Calculated properties

formula; symmetry; theory; highest zone-center phonon frequency of the computed cell [cm^-1]
Cr2InScO8; P-3m1; SevenNet-l3i5 (machine-learned potential); 1008